Calculated properties

Q: What does LAK on r2SCAN geometries give for an O atom (bonded to 2 In and 1 Zn; 3.13 Å from the defect) at an O vacancy (charge +2; the missing O was bonded to 3 In; nearest metals In at 2.1 Å, In at 2.3 Å, In at 2.5 Å, In at 2.9 Å and In at 3.4 Å) in amorphous phase of In-Ga-Zn-O with 10:1:1 cation stoichiometry (remark: such values missed their lab check; a learned potential made the glass)?
A: The C_Q (e²qQ/h) of ¹⁷O is 5.20 MHz.